Calculations on the potassium scandium sulfide KScS$_2$ (space group R$\bar{3}$m) with DFT (r2SCAN) yield a convex hull distance ΔE$_{hull}$ of 0.0 meV/atom, a cohesive energy per atom of 4.73 eV per atom and a crystallographic density D$_x$ of 2.68 g/cm3.

Calculations on the calcium bismuth telluride Ca$_4$Bi$_2$Te (space group I$\bar{4}$2d) (calculated at 300 K) with r2SCAN+rVV10 yield a κ$_{lat}$ of 1.4 W/mK, a phonon thermal conductivity of the isotopically pure crystal of 1.4 W/mK, a κ$_{ph}$ with boundary scattering for 100 nm grains of 1.0 W/mK, a phonon thermal diffusivity of 1.1 mm²/s, a C$_V$ per unit volume of 1.29 MJ/(m³ K) and a heat-capacity-weighted mean anharmonic linewidth relative to frequency (%) of 2.6.

Calculations on defect chalcopyrite CdGa2S4 (space group I-4) with DFT (r2SCAN) yield an rms atomic displacement of cadmium per Cartesian direction at 298 K of 0.122 Å, an rms atomic displacement of gallium per Cartesian direction at 298 K of 0.102 Å and an rms atomic displacement of sulfur per Cartesian direction at 298 K of 0.106 Å.

Calculations on ordered Ba$_{0.5}$Sr$_{0.5}$As (space group P$\bar{6}$2m) with r2SCAN+rVV10 and r2SCAN yield an elastic constant C$_{11}$ of 68.9 GPa, an elastic constant C$_{12}$ of 33.1 GPa, an elastic constant C$_{13}$ of 25.0 GPa, an elastic constant C$_{33}$ of 63.1 GPa and an elastic constant C$_{44}$ of 22.1 GPa.

Calculations on PRuSe (space group P2$_1$/c) with DFT (r2SCAN) yield a Ru-projected mean phonon frequency of 220 cm^-1, a P-projected mean phonon frequency of 325 cm^-1 and a Se-projected mean phonon frequency of 215 cm^-1.

With HSE06+SOC, we obtain for electron carriers in Ca$_4$GeN$_4$ (space group P2$_1$/c) a (S²σ/τ)_max at T = 300 K of 2.5 ×10¹⁰ W/(m K² s), a (S²σ/τ)_max at T = 600 K of 6.6 ×10¹⁰ W/(m K² s) and a (S²σ/τ)_max at T = 900 K of 11 ×10¹⁰ W/(m K² s).

Calculations on Ca2Mo3O8 (space group P-1) with r2SCAN+U yield a convex hull distance ΔE$_{hull}$ of 46 meV/atom and a crystallographic density D$_x$ of 4.72 g/cm3.

Calculations on GaSiTe$_3$ (space group P$\bar{3}$1m) with r2SCAN+rVV10 yield a phonon free energy F$_{ph}$(50 K) of 26 meV/atom, a phonon free energy F$_{ph}$(100 K) of 20 meV/atom, a phonon free energy F$_{ph}$(200 K) of -6 meV/atom, a phonon free energy F$_{ph}$(298 K) of -43 meV/atom, a phonon free energy F$_{ph}$(600 K) of -199 meV/atom and a phonon free energy F$_{ph}$(1000 K) of -466 meV/atom.